Calculated properties

Task: estimate the DFT (r2SCAN) result for the (21-30) surface of hexagonal MnSb.
Answer: electron work function 4.47 eV

Task: estimate the a fit to the RPA's screening (on r²SCAN's bands) result for clinopyroxene MgCaSi<sub>2</sub>O<sub>6</sub>.
Answer: range-separation parameter 1.45 Å⁻¹

Q: What does r²SCAN+rVV10 give for ZnMg<sub>2</sub>Te<sub>3</sub> (Cmc2<sub>1</sub>, no. 36)?
A: The average volume per atom is 31.6 Å³/atom.

Task: estimate the hybrid DFT (HSE06) result for Al2TeS2 (I41md).
Answer: calculated band gap 3.53 eV

Task: estimate the DFT (r2SCAN) result for Ba<sub>2</sub>Sb<sub>2</sub>O<sub>7</sub> (Imma, no. 74).
Answer: ε<sub>elec</sub> from r2SCAN 3.99

Q: What does DFT (r2SCAN) give for Cu<sub>3</sub>NiLa<sub>2</sub> (Imm2, no. 44)?
A: The formation enthalpy is -0.20 eV per atom.

Q: What does DFT (r2SCAN) give for gamma-TiH (P4<sub>2</sub>/mmc, no. 131)?
A: The density is 4.10 g/cm³, the E<sub>hull</sub> (compound itself excluded from the hull) is -8 meV atom⁻¹, the cohesion energy is 3.93 eV per atom and the total DOS at the Fermi energy is 0.44 per eV per atom.

Q: What does DFT (r2SCAN) give for SnSiTe<sub>3</sub> (P-31m, no. 162)?
A: The formation enthalpy is -0.19 eV per atom.